{"compound": "silver plumbite (Ag2PbO2)", "space_group": "C2/c, No. 15", "system": "ε_biax = -1.5% in the (001) plane", "method": "PBE", "electron effective mass [m0]": 0.54}
{"compound": "Ga2Al2N3As", "space_group": "P3m1, No. 156", "system": "uniaxial [11-20] strain of -1%", "method": "PBE", "mean atomic volume [A^3/atom]": 14}
{"compound": "α-TeO2", "space_group": "P41212", "system": "+3% biaxial strain in the (100) plane, other dimensions held", "method": "PET-OMAD-S (machine-learned potential)", "total energy per atom referenced to zero strain [meV/atom]": 9.860, "half-trace of the in-plane stress tensor (compression negative) [GPa]": 3.183}
{"compound": "Pb3HgSe4", "space_group": "Pm, No. 6", "method": "PBE+D3(BJ)", "mean atomic volume [A^3/atom]": 34}